Calculated properties

Crystal	Space group	Theory	Calculated energy gap [eV]
Al4AsSb3	Pmm2	HSE12	1.67
Cs2SeF2Br2Cl2	Fmmm, No. 69	rMS-RPBEl	2.69